Simulation summary

- Al-doped tetragonal (P42/nmc) ZrO2 with Al on 12.5% of cation sites and compensating vacancies on 3.12% of O sites, coherent with the (111) plane of the polar phase at +2% biaxial strain, in its own most stable orientation, one SQS supercell (Zr28Al4O62): PBEsol (remark: the same calculation in r2SCAN+rVV10 missed its lab check; the tetragonal cell is distorted, and is tetragonal only on average) mean static relative permittivity at constant strain 30.1, clamped out-of-plane static dielectric constant, with the fourfold axis tilted about 55° from the normal 29.7, smallest principal component of the clamped static dielectric tensor 21.2, middle principal static relative permittivity at fixed strain 33.6, highest principal static k value at fixed strain 35.6
- HfO2 (polar orthorhombic, No. 29) doped with Ba and W on 3.12% and 3.12% of the cation sites respectively, fully relaxed, single Hf30BaWO64 SQS: r²SCAN+rVV10 mean static relative permittivity at constant strain 23.1, κ along the long axis a (static, fixed strain) 20.4, static dielectric constant along b at fixed strain 25.4, ε_33^S (static, polar axis c) 23.5